Computed values

According to r2SCAN, the (100) surface of Sr2HfZrO6 (I4/m) (8.6 Å film) (remark: doubtful: it includes the strain energy of another functional's geometry) has a surface energy per unit area of 1.36 J m⁻².
At the r²SCAN+rVV10 level, the (110) surface of MoSi2-type Hf2Cu (I4/mmm) (6.6 Å film) (remark: doubtful: it includes the strain energy of another functional's geometry) shows a surface energy per unit area of 2.33 J m⁻².
According to PBEsol, the (110) surface of fcc scandium(II) hydride (5.0 Å thick) has a surface energy per unit area of 1.45 J m⁻².
According to WC, the (100) surface of IrNiGaBi (Pmn21) (7.8 Å thick) (remark: doubtful: it includes the strain energy of another functional's geometry) has a surface energy per unit area of 1.03 J m⁻².
According to PBEsol, the (010) surface of Ga2AsN (Cm) (10.7 Å thick) has a surface energy per unit area of 0.67 J m⁻².
According to PW91, the (010) surface of tantalum(V) oxide (Pmmn) (13.1 Å thick) (remark: doubtful: it includes the strain energy of another functional's geometry) has a surface energy per unit area of 0.71 J m⁻².
At the RPBE level, the (11-20) surface of InGaN2 (P3m1) (8.4 Å film) (remark: doubtful: it includes the strain energy of another functional's geometry) shows a surface energy per unit area of 1.11 J m⁻².
According to PET-OMat-S (machine-learned potential), the (110) surface of RuRh2CoAl4 (P4mm) (4.2 Å thick) has a surface energy per unit area of 2.04 J m⁻².
At the revPBE level, the (11-20) surface of ScAlN2 (P3m1) (10.0 Å film) (remark: doubtful: it includes the strain energy of another functional's geometry) shows a surface energy per unit area of 1.22 J m⁻².
At the r2SCAN level, the (100) surface of CeCu2Ge2 (I4/mmm) (4.2 Å thick) (remark: doubtful: it includes the strain energy of another functional's geometry) shows a surface energy per unit area of 1.45 J m⁻².
According to rigid-ion Morse (force field), the (100) surface of rutile stannic oxide (P42/mnm) (12.1 Å thick) has a surface energy per unit area of 2.20 J m⁻².
At the MACE-MPA-0 (machine-learned potential) level, the (100) surface of HfThSi2O8 (I-4m2) (3.4 Å thick) shows a surface energy per unit area of 0.84 J m⁻².
At the PBE level, the (100) surface of Ga2Al3As5 (Imm2) (8.1 Å thick) shows a surface energy per unit area of 0.65 J m⁻².
According to PW91, the (100) surface of HfZrSi2 (Pmn21) (7.5 Å thick) (remark: doubtful: it includes the strain energy of another functional's geometry) has a surface energy per unit area of 1.86 J m⁻².
At the PET-OMat-S (machine-learned potential) level, the (001) surface of WMo (Imma) (13.3 Å thick) shows a surface energy per unit area of 3.00 J m⁻².
According to PET-MAD-S 1.6 (machine-learned potential), the (110) surface of magnesium tungsten oxide (I41/amd) (4.8 Å thick) has a surface energy per unit area of 0.64 J m⁻².